Simulation summary

- NiV₃S₆ [P1], double counting: fixed, kelvin: 600: PBEsol+DMFT at 600 K with a fixed double counting, paramagnetic paramagnet's gap by DMFT 0.0 eV, mass enhancement by DMFT 1.9, electronic heat capacity coefficient γ by DMFT, per formula unit 49.2 mJ/(mol K²), paramagnet's largest lasting local moment along one axis by DMFT 1.0 μB, largest instantaneous local moment along one axis by DMFT 2.03 μB
- ThIr2P2 [P3121]: DFT (PBE) density 12.03 g/cm³, energy above competing phases 145 meV/atom, cohesive energy 6.50 eV/atom, states at Fermi level 0.48 per eV per atom